Compound	Space group	System	Theory	Density of states within about 0.4 eV of the Fermi level [states/eV per atom]
Ni₂In₃	#164	Ru incorporated on the Ni sublattice, 1 in 12	DFT (r2SCAN)	0.368
PdAuNiSn₂	#156	-	DFT-PBEsol	0.378